{"formula": "orthorhombic Ca2LaIr", "sg": "Pnma", "xc": "DFT-HSE06", "calculated bandgap [eV]": 0.00}
{"formula": "monoclinic YMoN3", "sg": "P2_1/m", "xc": "DFT-HSE06", "calculated bandgap [eV]": 2.28}
{"formula": "orthorhombic YCoGe2", "sg": "Cmcm", "xc": "SOGGA", "calculated bandgap [eV]": 0.00}
{"formula": "(1 0 0) tetragonal Y2Rh2Au surface", "sg": "P4/mbm", "case": "film 7.1 angstroms in thickness", "xc": "DFT-HSE06", "calculated bandgap [eV]": 0.00}
{"formula": "monoclinic Sr3In4Ga2", "sg": "C2/m", "xc": "DFT-PBEsol", "calculated bandgap [eV]": 0.00}
{"formula": "La5Se4S", "sg": "I4/mmm", "case": "(110) surface, 12.0 Å film", "xc": "DFT-r2SCAN", "calculated bandgap [eV]": 0.00}
{"formula": "tetragonal ZrNiSi", "sg": "I4/mmm", "xc": "DFT-PBEsol", "calculated bandgap [eV]": 0.00}
{"formula": "tetragonal Y5Sc4In4", "sg": "I4/m", "xc": "DFT-HSE06", "calculated bandgap [eV]": 0.00}
{"formula": "Mg2SbAsSe6", "sg": "R3", "xc": "CAM-B3LYP", "calculated bandgap [eV]": 4.85}
{"formula": "CoPdNi4", "sg": "P3m1", "case": "(11-20) surface, 6.3 Å film", "xc": "HSEsol", "calculated bandgap [eV]": 0.00}
{"formula": "SrGaSiH", "sg": "P3m1", "case": "(11-20) surface, 6.2 Å film", "xc": "TASK", "calculated bandgap [eV]": 0.00}
{"formula": "CaAuBi2", "sg": "I4/mmm", "xc": "DFT-HSE06", "calculated bandgap [eV]": 0.00}
{"formula": "(1 0 0) tetragonal SrAgIn2Sn surface", "sg": "I4mm", "case": "film 4.6 angstroms in thickness", "xc": "DFT-HSE06", "calculated bandgap [eV]": 0.00}
{"formula": "orthorhombic BaHfS3", "sg": "Cmcm", "xc": "DFT-HSE06", "calculated bandgap [eV]": 1.21}
{"formula": "(0 1 0) monoclinic Pb3SnS4 surface", "sg": "P2_1/m", "case": "film 4.1 angstroms in thickness", "xc": "DFT-r2SCAN", "calculated bandgap [eV]": 1.85}
{"formula": "tetragonal LiBSe2", "sg": "I-42d", "xc": "DFT-HSE06", "calculated bandgap [eV]": 2.81}
{"formula": "orthorhombic Zr6VNiO2", "sg": "Amm2", "xc": "DFT-HSE06", "calculated bandgap [eV]": 0.00}
{"formula": "tetragonal Sc3Ru2Ga", "sg": "P4/mmm", "xc": "DFT (LDA)", "calculated bandgap [eV]": 0.00}
{"formula": "TaMoB", "sg": "Cmcm", "case": "(001) surface, 4.7 Å film", "xc": "DFT-HSE06", "calculated bandgap [eV]": 0.00}
{"formula": "In5GaTeSe5", "sg": "Cm", "xc": "HSE06+D3", "calculated bandgap [eV]": 1.17}
{"formula": "(1 0 0) monoclinic W6Ag surface", "sg": "C2/m", "case": "film 9.4 angstroms in thickness", "xc": "DFT-HSE06", "calculated bandgap [eV]": 0.00}
{"formula": "orthorhombic TiGeTe4", "sg": "Cmc2_1", "xc": "HISS+SOC", "calculated bandgap [eV]": 0.83}
{"formula": "(0 0 1) monoclinic Mg5In2Sn2 surface", "sg": "C2/m", "case": "film 18.5 angstroms in thickness", "xc": "SOGGA", "calculated bandgap [eV]": 0.00}
{"formula": "monoclinic Mg3ZnMo4O16", "sg": "C2", "xc": "DFT-HSE06", "calculated bandgap [eV]": 3.97}